- pristine Ir(111) surface, reaction CoCp2 → Co(C5H5)* + C5H5* (dissociative adsorption), 1.02 nm² cell: r²SCAN+rVV10 (remark: the saddle covers only a later part of the step; the saddle may be that of another motion) q_B(reacting Ir, TS) 0.08 e, q_B(reacting Co, TS) 0.74 e